Computed values

Within LDA + Kubo-Greenwood on PBEsol geometries, randomly distributed O interstitials in Ni3Al (space group Pm-3m) (c = 5.8/100 per lattice site, FM starting guess, static ions, averaged over current directions) (remark: not checked against measurements; any ferromagnetism of this host is weak, and may not be real) is found to have a residual resistivity of one spin channel alone (spin parallel to the starting moments) of 240 μΩ cm and a residual resistivity of one spin channel alone (spin antiparallel to the starting moments) of 210 μΩ cm.